Q: What does PBEsol+SOC give for AlCrLa6O2 in Fm-3m, no. 225?
A: The magnetic moment is 0.41 Bohr magnetons per atom.